{"formula": "TaNbO5", "sg": "Pmc2_1", "case": "-2.25% (001) biaxial strain, out-of-plane dimension fixed", "xc": "PBE0@PBE", "remark": "doubtful: a control may not isolate what it is meant to, or may not be quite as described", "computed band gap [eV]": 5.42}
{"formula": "SnPbGe2Si16", "sg": "Pm", "case": "+4.5% (001) biaxial strain, out-of-plane dimension fixed", "xc": "GFN1-xTB (tight binding)", "remark": "doubtful: so small a gap may close between the k-points", "computed band gap [eV]": 0.05}